{"compound": "Nb2Cu", "space_group": "P4/nmm", "method": "r²SCAN", "absorption cross section per unit volume of a small sphere in water from 400 to 700 nm [μm²/μm³]": 10, "absorption cross section per unit volume of a small sphere in water from 700 to 1350 nm [μm²/μm³]": 3.7}
{"compound": "K4IrH6", "space_group": "Im-3m, cubic", "method": "r²SCAN", "absorption cross section per unit volume of a small sphere in water from 400 to 700 nm [μm²/μm³]": 4.4, "absorption cross section per unit volume of a small sphere in water from 700 to 1350 nm [μm²/μm³]": 20}
{"compound": "YGaBr", "space_group": "P-3m1", "method": "r²SCAN+rVV10", "absorption cross section per unit volume of a small sphere in water from 400 to 700 nm [μm²/μm³]": 17, "absorption cross section per unit volume of a small sphere in water from 700 to 1350 nm [μm²/μm³]": 2.7}
{"compound": "MgNiAs", "space_group": "R-3m, rhombohedral", "method": "r²SCAN", "absorption cross section per unit volume of a small sphere in water from 400 to 700 nm [μm²/μm³]": 15, "absorption cross section per unit volume of a small sphere in water from 700 to 1350 nm [μm²/μm³]": 12}
{"compound": "Ca3Au2Al7", "space_group": "R-3m, rhombohedral", "method": "r²SCAN", "absorption cross section per unit volume of a small sphere in water from 400 to 700 nm [μm²/μm³]": 16, "absorption cross section per unit volume of a small sphere in water from 700 to 1350 nm [μm²/μm³]": 4.9}
{"compound": "La2Pd2Zn", "space_group": "P4/mbm, tetragonal", "method": "r²SCAN", "absorption cross section per unit volume of a small sphere in water from 400 to 700 nm [μm²/μm³]": 22, "absorption cross section per unit volume of a small sphere in water from 700 to 1350 nm [μm²/μm³]": 5.5}
{"compound": "La6Pt2In", "space_group": "C2/m, monoclinic", "method": "r²SCAN", "absorption cross section per unit volume of a small sphere in water from 400 to 700 nm [μm²/μm³]": 19, "absorption cross section per unit volume of a small sphere in water from 700 to 1350 nm [μm²/μm³]": 4.5}
{"compound": "CaRhAl11", "space_group": "C2/m, monoclinic", "method": "r²SCAN", "absorption cross section per unit volume of a small sphere in water from 400 to 700 nm [μm²/μm³]": 8.2, "absorption cross section per unit volume of a small sphere in water from 700 to 1350 nm [μm²/μm³]": 2.3}
{"compound": "BiPuO4", "space_group": "I4_1/amd, tetragonal", "method": "r²SCAN+U", "absorption cross section per unit volume of a small sphere in water from 400 to 700 nm [μm²/μm³]": 10, "absorption cross section per unit volume of a small sphere in water from 700 to 1350 nm [μm²/μm³]": 12}
{"compound": "Hg", "space_group": "P6/mmm", "method": "r²SCAN", "absorption cross section per unit volume of a small sphere in water from 400 to 700 nm [μm²/μm³]": 9.3, "absorption cross section per unit volume of a small sphere in water from 700 to 1350 nm [μm²/μm³]": 4.9}
{"compound": "Mg3Pt2Zn2", "space_group": "C2/m, monoclinic", "method": "r²SCAN", "absorption cross section per unit volume of a small sphere in water from 400 to 700 nm [μm²/μm³]": 32, "absorption cross section per unit volume of a small sphere in water from 700 to 1350 nm [μm²/μm³]": 2.2}
{"compound": "Zr8Pd3Cu", "space_group": "P4/mmm, tetragonal", "method": "r²SCAN", "absorption cross section per unit volume of a small sphere in water from 400 to 700 nm [μm²/μm³]": 14, "absorption cross section per unit volume of a small sphere in water from 700 to 1350 nm [μm²/μm³]": 4.0}
{"compound": "ZrPdPt4", "space_group": "Cmcm, orthorhombic", "method": "r²SCAN", "absorption cross section per unit volume of a small sphere in water from 400 to 700 nm [μm²/μm³]": 11, "absorption cross section per unit volume of a small sphere in water from 700 to 1350 nm [μm²/μm³]": 3.9}
{"compound": "Rh5In7", "space_group": "I4mm", "method": "r²SCAN", "absorption cross section per unit volume of a small sphere in water from 400 to 700 nm [μm²/μm³]": 22, "absorption cross section per unit volume of a small sphere in water from 700 to 1350 nm [μm²/μm³]": 5.1}
{"compound": "Sr5In4Al", "space_group": "P4/mmm", "method": "r²SCAN", "absorption cross section per unit volume of a small sphere in water from 400 to 700 nm [μm²/μm³]": 28, "absorption cross section per unit volume of a small sphere in water from 700 to 1350 nm [μm²/μm³]": 7.0}
{"compound": "MnCo2Zn", "space_group": "Imm2, orthorhombic", "method": "r²SCAN", "absorption cross section per unit volume of a small sphere in water from 400 to 700 nm [μm²/μm³]": 15, "absorption cross section per unit volume of a small sphere in water from 700 to 1350 nm [μm²/μm³]": 6.6}
{"compound": "Ca3Mg2Sb4", "space_group": "C2/m", "method": "r²SCAN+rVV10", "absorption cross section per unit volume of a small sphere in water from 400 to 700 nm [μm²/μm³]": 5.3, "absorption cross section per unit volume of a small sphere in water from 700 to 1350 nm [μm²/μm³]": 1.3}
{"compound": "Mg3Cu8In", "space_group": "P3m1", "method": "r²SCAN", "absorption cross section per unit volume of a small sphere in water from 400 to 700 nm [μm²/μm³]": 19, "absorption cross section per unit volume of a small sphere in water from 700 to 1350 nm [μm²/μm³]": 2.2}
{"compound": "Sr3La3YTe8", "space_group": "R-3m, rhombohedral", "method": "r²SCAN+rVV10", "absorption cross section per unit volume of a small sphere in water from 400 to 700 nm [μm²/μm³]": 3.6, "absorption cross section per unit volume of a small sphere in water from 700 to 1350 nm [μm²/μm³]": 7.2}
{"compound": "La2Ni2Sn", "space_group": "C2/c", "method": "r²SCAN", "absorption cross section per unit volume of a small sphere in water from 400 to 700 nm [μm²/μm³]": 15, "absorption cross section per unit volume of a small sphere in water from 700 to 1350 nm [μm²/μm³]": 4.8}
{"compound": "LiRh", "space_group": "P-6m2, hexagonal", "method": "r²SCAN", "absorption cross section per unit volume of a small sphere in water from 400 to 700 nm [μm²/μm³]": 9.7, "absorption cross section per unit volume of a small sphere in water from 700 to 1350 nm [μm²/μm³]": 1.9}
{"compound": "Sc2RhAl3", "space_group": "R-3m", "method": "r²SCAN", "absorption cross section per unit volume of a small sphere in water from 400 to 700 nm [μm²/μm³]": 22, "absorption cross section per unit volume of a small sphere in water from 700 to 1350 nm [μm²/μm³]": 5.2}
{"compound": "Dy4Co3Ga16", "space_group": "P4/mmm, tetragonal", "method": "r²SCAN", "absorption cross section per unit volume of a small sphere in water from 400 to 700 nm [μm²/μm³]": 9.5, "absorption cross section per unit volume of a small sphere in water from 700 to 1350 nm [μm²/μm³]": 3.3}
{"compound": "InRh4Te8", "space_group": "F-43m", "method": "r²SCAN+rVV10", "absorption cross section per unit volume of a small sphere in water from 400 to 700 nm [μm²/μm³]": 15, "absorption cross section per unit volume of a small sphere in water from 700 to 1350 nm [μm²/μm³]": 5.3}
{"compound": "Y2Ni3RhAs4", "space_group": "P-4m2", "method": "r²SCAN", "absorption cross section per unit volume of a small sphere in water from 400 to 700 nm [μm²/μm³]": 17, "absorption cross section per unit volume of a small sphere in water from 700 to 1350 nm [μm²/μm³]": 6.1}
{"compound": "La4P3", "space_group": "I-43d, cubic", "method": "r²SCAN+rVV10", "absorption cross section per unit volume of a small sphere in water from 400 to 700 nm [μm²/μm³]": 16, "absorption cross section per unit volume of a small sphere in water from 700 to 1350 nm [μm²/μm³]": 9.3}
{"compound": "Mg4AuGe", "space_group": "P4/mmm, tetragonal", "method": "r²SCAN", "absorption cross section per unit volume of a small sphere in water from 400 to 700 nm [μm²/μm³]": 21, "absorption cross section per unit volume of a small sphere in water from 700 to 1350 nm [μm²/μm³]": 6.5}
{"compound": "Sr2Ni4SnSb3", "space_group": "P-4m2, tetragonal", "method": "r²SCAN", "absorption cross section per unit volume of a small sphere in water from 400 to 700 nm [μm²/μm³]": 24, "absorption cross section per unit volume of a small sphere in water from 700 to 1350 nm [μm²/μm³]": 8.8}
{"compound": "Y3NiPt2In3", "space_group": "P-62m, hexagonal", "method": "r²SCAN", "absorption cross section per unit volume of a small sphere in water from 400 to 700 nm [μm²/μm³]": 16, "absorption cross section per unit volume of a small sphere in water from 700 to 1350 nm [μm²/μm³]": 6.3}
{"compound": "Y6Mg23Ga", "space_group": "Fm-3m, cubic", "method": "r²SCAN", "absorption cross section per unit volume of a small sphere in water from 400 to 700 nm [μm²/μm³]": 15, "absorption cross section per unit volume of a small sphere in water from 700 to 1350 nm [μm²/μm³]": 4.3}
{"compound": "Pt2Ag3Au3", "space_group": "Immm, orthorhombic", "method": "r²SCAN", "absorption cross section per unit volume of a small sphere in water from 400 to 700 nm [μm²/μm³]": 22, "absorption cross section per unit volume of a small sphere in water from 700 to 1350 nm [μm²/μm³]": 4.2}
{"compound": "ScCd2Sn", "space_group": "P4/mmm, tetragonal", "method": "r²SCAN", "absorption cross section per unit volume of a small sphere in water from 400 to 700 nm [μm²/μm³]": 16, "absorption cross section per unit volume of a small sphere in water from 700 to 1350 nm [μm²/μm³]": 3.6}